Task: estimate the r2SCAN+rVV10 result for the (10-10) facet of layered hexagonal AlN (film thickness 14.3 Å) (remark: doubtful: it includes the strain energy of another functional's geometry).
Answer: surface energy 2.3 J/m2

Q: What does PBEsol give for the (11-20) surface of In2PSb [P3m1] (4.4 Å film)?
A: The surface energy is 0.4 J/m2.

Task: estimate the PET-MAD-S 1.6 (machine-learned potential) result for the (100) surface of HfTa4C5 [C2/m] (13.7 Å film).
Answer: surface energy 3.7 J/m2

Q: What does PBEsol give for the (010) facet of Cu3Ni [C2/m] (film thickness 5.0 Å)?
A: The surface energy is 2.1 J/m2.

Q: What does SCAN give for the (100) surface of In3PAsSb [Imm2] (8.9 Å film) (remark: doubtful: it includes the strain energy of another functional's geometry)?
A: The surface energy is 0.5 J/m2.

Q: What does r2SCAN give for the (110) facet of CuSn4 [Ccce] (film thickness 8.3 Å)?
A: The surface energy is 0.4 J/m2.

Task: estimate the PET-OMat-S (machine-learned potential) result for the (110) surface of rutile GeO2 [P42/mnm] (15.7 Å film).
Answer: surface energy 0.8 J/m2

Q: What does PBEsol give for the (100) facet of CrO4Ti [Pmn21] (film thickness 7.3 Å)?
A: The surface energy is 1.3 J/m2.

Q: What does r2SCAN give for the (11-20) surface of MnFeNi [P3m1] (3.7 Å film) (remark: doubtful: it includes the strain energy of another functional's geometry)?
A: The surface energy is 3.1 J/m2.

Q: What does PET-OMat-S (machine-learned potential) give for the (10-10) facet of Al2CNTi4 [P-3m1] (film thickness 7.8 Å)?
A: The surface energy is 2.4 J/m2.

Task: estimate the PBE result for the (10-10) facet of NiAs-type CrTe [P63/mmc] (film thickness 3.5 Å) (remark: doubtful: it includes the strain energy of another functional's geometry).
Answer: surface energy 0.3 J/m2

Task: estimate the LDA result for the (110) facet of Cr2In [I4/mmm] (film thickness 8.5 Å) (remark: doubtful: it includes the strain energy of another functional's geometry).
Answer: surface energy 1.8 J/m2